single sulfur atom substituted into the molybdenum lattice 5.2 Å beneath the (111) face by RPBE on rescaled rev-vdW-DF2 geometries (remark: the same calculation in rev-vdW-DF2 missed its lab check on pure metals) → substitution energy (S taken from gaseous H2S minus H2, Mo returned to solid Mo) 1.97 eV
reaction Al(N(CH3)2)(EtCp)* → Al(N(CH3)2)* + (EtCp)* on Al-terminated Ni2Al3(10-11) by harmonic transition-state theory on r2SCAN+rVV10//rev-vdW-DF2 (remark: the same calculation in rev-vdW-DF2 missed its lab check on barriers) → log10 of the forward rate constant in s⁻¹ (200 °C) 7.7, log10 of the forward rate constant in s⁻¹ (300 °C) 8.5, log10 of the forward rate constant in s⁻¹ (400 °C) 9.1, log10 of the backward rate constant in s⁻¹ (300 °C, per site at unit coverages) 6.4
gaseous AlMe(CF3), name: methyl(trifluoromethyl)aluminium by binary-encounter-Bethe (BEB) theory on G0W0 levels//ωB97X-D3(BJ) (remark: this method missed its lab check) → peak total electron-impact ionization cross section 11.2 Å²
O vacancy near the interface of SiO2 on the (0001) and (000-1) faces of 4H-SiC, 5.6 Å into the amorphous SiO2 from interface 2, the C face, (000-1), of 4H-SiC against SiO2, total charge 0, reaction: Si-Si + a free H atom → Si• + H-Si, or a bridge of H by r²SCAN (remark: one path at one site in one model; not checked against measurements) → forward barrier 0.11 eV, reverse barrier 1.21 eV, reaction energy (final less initial state) -1.10 eV
zinc-doped AlAs (F-43m) with a dopant concentration of 6.8×10²⁰ atoms/cm³ (3.12% of the aluminum replaced), neutral dopant in a -43m configuration, repeated periodically, cell clamped at the dopant-free r2SCAN lattice by r²SCAN (remark: not checked against measurements) → mean nearest-neighbor distance of Zn 2.455 Å, displacement of Zn from the lattice site 0.00 Å, mean nearest-neighbor distance of the replaced atom in the undoped host 2.459 Å
GaAs(110) (clean surface), Al atom (bonded to 3 C, and to As of the surface) of intact adsorbed AlMe3, adsorbed at an areal density of 0.74/nm² by PBEsol ΔSCF on r2SCAN+rVV10 geometries (remark: not checked against measurements) → core-level Al 2p3/2 binding-energy shift (relative to Al bonded to 3 C in gaseous AlMe3) -1.27 eV
the gas-phase insertion MoOCl4 + SiHCl → MoO(SiHCl2)Cl3 by ωB97X-D3(BJ) → Hirshfeld charge on the Mo in the product 0.69 e, Hirshfeld charge on the Si in the product 0.20 e
vitreous GeS2, one triplet O2 molecule, at the bottleneck of one simulation cell, centered 2.62 Å from the nearest atom of the unperturbed glass, shortest guest–host contact O···S 2.84 Å by transition-state theory on r2SCAN+rVV10 (remark: not checked against measurements; a learned potential made the glass; the search can miss sites where the gas takes an electron or reacts; the top is approximate, as no saddle converged; uncertain by an order of magnitude or more; a real film may be far more permeable) → log10 of the permeability in mol/(m s Pa) (that cell's, dilute gas, 25 °C) -19.6, log10 of the permeability in mol/(m s Pa) (that cell's, dilute gas, 200 °C) -17.8, log10 of the permeability in mol/(m s Pa) (that cell's, dilute gas, 400 °C) -16.8
adsorbate-free Ir(111) surface, ordered monolayer of the alcohol C10H5F17O (R-OH → RO* + ½ H2, R = 1H,1H,2H,2H-perfluorodecyl), molecular coverage 2.24 nm⁻², 1 per periodic cell by rev-vdW-DF2 (remark: this kind of calculation missed its lab check; such tilts were far too large) → tilt of the tails from the surface normal 57 degrees
Al- and V-codoped o-HfO2 (Pca2₁), Al at 3.12% and V at 3.12% of the cation sublattice, stress-free, single Hf30AlVO64 special quasirandom structure, collective polarization reversal through the nonpolar tetragonal intermediate by HSE06 on r2SCAN+rVV10 geometries (remark: not checked against measurements; the tetragonal structure is distorted) → switching barrier 41.3 meV per formula unit
GaN, pair made of Mn on the Ga site and In on the Ga site (Mn_Ga–In_Ga), charge 0, spin 2, about Cs symmetry, nucleus: Mn with 4 N at 1.92 to 2.03 Å, part of the defect and with the most spin by PBEsol on HSE06 geometries → net spin on the atom (in its Voronoi cell) 3.530 electrons
α-quartz O2Si (P3221), pair made of an O-site vacancy and C on the Si site (V_O–C_Si), total magnetic moment 0 μB for q = +2 and 1 μB for q = +1, metastable configuration at q = +1 by HISS (remark: one charge is never the lowest (negative U); an unsure charge correction; such values missed their lab check) → emission width at 0 K (electron capture at charge +2) 0.55 eV, emission width at 0 K (hole capture at charge +1) 0.98 eV